First-principles data

[transition-state theory on rev-vdW-DF2//r2SCAN+rVV10] amorphous HfO2 film surface with an areal OH density of 6.7/nm², reaction O-H* + MoCl5 → O-MoCl4* + HCl at a full inhibitor layer of trimethoxy(propyl)silane (bound by Si(nPr)(OMe)3 + H* → SiC5H13O2* + CH4O; 2.5 per nm²), 1.19 nm² cell, gas at 10 Pa (remark: not checked against measurements; from a constrained structure, not a true saddle; one patch of a glass that a learned potential made; other bonds change too; the true top may be higher; with estimated vibrations): log10 of the net turnover frequency in s⁻¹ at 250 °C, neglecting competing reactions = -15.3, log10 of the net turnover frequency in s⁻¹ at 400 °C, neglecting competing reactions = -12.3, log10 of the net turnover frequency in s⁻¹ at 550 °C, neglecting competing reactions = -10.4